r2SCAN+rVV10 predicts that Sb2O3 in Cmcm (remark: doubtful: it includes the strain energy of another functional's geometry) has an E − E(Pccn) of 305.9 meV/atom.